Q: What does r²SCAN give for B1 C3 Ga4 V8 [R3m, no. 160] ((0001)-plane biaxial strain: +1.6%, cell clamped out of plane)?
A: The average nearest-neighbor distance is 2.203 Å, the shortest Ga–neighbor distance in the first coordination shell is 2.711 Å and the distance from Ga to its farthest first-shell neighbor is 3.226 Å.

Q: What does GGA-PBEsol give for La1 Pd1 Sn2 [P4/nmm, no. 129]?
A: The theoretical density is 8.100 g/cc, the average nearest-neighbor distance is 2.968 Å, the unit-cell parameter a is 4.514 Å, the c lattice constant is 9.715 Å and the avg. NN distance at the La site (12 neighbors) is 3.303 Å.

Q: What does GGA-PBEsol give for Cu8 Pb1 Pt6 Sn1 [P-1, no. 2] (-0.5% (001) biaxial strain)?
A: The DOS within ~0.4 eV of EF is 0.350 states/eV per atom, the strain-induced change in total energy is 0.510 meV per atom and the ⟨σ∥⟩ (tension positive) is -1.162 GPa.

Q: What does rVV10 give for Ag4 Al3 La2 Si1 [P-4m2, no. 115]?
A: The calculated energy band gap is 0.00 eV.

Task: estimate the DD-RSH-CAM result for Pb2ZnO2Cl2 [C2/m] (+3% biaxial strain in the (001) plane).
Answer: calculated smallest valence-to-conduction band gap at the same k-point 4.172 eV

Q: What does GW (G0W0 from r2SCAN) give for Cs2NaLi2Br5 [P1]?
A: The calculated energy band gap is 6.78 eV.

Q: What does vdW-DF3-opt1 give for Ni1 W7 [I4/mmm, no. 139] (remark: doubtful: the average over energy may be far from the value at the Fermi level itself, and can even change the other way)?
A: The DOS within ~0.2 eV of EF is 0.698 states/eV per atom.

Q: What does GGA-PBEsol give for Li1 Mn1 O5 P1 [P-1, no. 2]?
A: The maximum atom-resolved spin moment is 2.438 μB.

Q: What does HSE give for antiperovskite Ca3SnO [Pm-3m, no. 221] (+1.5% axial strain along [111] at fixed cross-section)?
A: The average nearest-neighbor distance is 2.626 Å, the shortest Sn–neighbor distance in the first coordination shell is 3.417 Å and the distance from Sn to its farthest first-shell neighbor is 3.451 Å.

Task: estimate the vdW-DF-C09 result for caesium hydride [Pm-3m, no. 221] (+3% (111) biaxial strain) (remark: doubtful).
Answer: electron band mass 0.37 mₑ

Task: estimate the TPSS result for Mg2 Pb1 S4 Sn1 [P2/m, no. 10].
Answer: calculated energy band gap 0.63 eV

Q: What does B3PW91 give for moissanite-6H (carborundum) (under +0.75% shear between [1-100] and [11-20])?
A: The strong-absorption onset (α = 10 μm⁻¹) is 5.890 eV, the optical reflectivity at a wavelength of 589 nm is 18.26 %, the index of refraction n for 589 nm light is 2.492, the Im(ñ) at 589 nm is 0.000, the index of refraction n for 193 nm light is 3.500 and the Im(ñ) at 193 nm is 0.284.
In experiments on unstrained SiC (6H, P63mc), the refractive index is 2.6 (visible range).

Task: estimate the LDA result for Co12Ag3Pd [P-6m2] (on the lattice of Co12Cu3Pd).
Answer: DOS within ~0.4 eV of EF 1.105 states/eV per atom, near-EF spin polarization -21.47 % and maximum atom-resolved spin moment 1.470 μB

Q: What does GFN1-xTB (tight binding) give for B5PAs3Sb [R3m]?
A: The mh* (harmonic average over directions) is 0.206 mₑ.

Q: What does DD-r2SCANH give for C2 F6 Hg2 O6 S2 [P-1, no. 2] (under 1.5 GPa)?
A: The calculated smallest valence-to-conduction band gap at the same k-point is 6.787 eV.

Q: What does GGA-PBEsol give for Ca1 O8 Ti4 Zn1 [Amm2, no. 38]?
A: The DOS within ~0.4 eV of EF is 0.428 states/eV per atom.